monoclinic hafnium oxide (P2_1/c), complex formed by an O vacancy and Lu substituting for Hf (V_O–Lu_Hf), charge 0, spin 1/2, on the O site with 3 Hf at a mean 2.08 Å, about C1 symmetry, nucleus: Hf with 6 O at 2.04 to 2.23 Å, 3.44 Å from the atom with the most spin
functional: PBEsol on HSE06 geometries
remark: hardly checked against measurements for such a metal; the orbital term is left out, and may be large; the isotropic part lacks core polarization
¹⁷⁷Hf isotropic hyperfine parameter a_iso: 87.8 MHz
¹⁷⁷Hf anisotropic hyperfine parameter b (A∥ = a + 2b): 10.2 MHz

ordered Hf0.5Zr0.5O2 (Pc), complex formed by Ti substituting for Hf and F substituting for O (Ti_Hf–F_O), polar orthorhombic phase, Hf and Zr in alternate (001) planes, charge -1, spin 1, on the O site with 2 Hf and 1 Zr at a mean 2.11 Å, about C1 symmetry, nucleus: Hf with 7 O at 2.06 to 2.22 Å, 3.38 Å from the atom with the most spin
functional: DD-PBE0 on HSE06 geometries
remark: hardly checked against measurements for such a metal; the isotropic part lacks core polarization
¹⁷⁷Hf isotropic hyperfine parameter a_iso: 5.05 MHz
¹⁷⁷Hf anisotropic hyperfine parameter b (A∥ = a + 2b): -0.16 MHz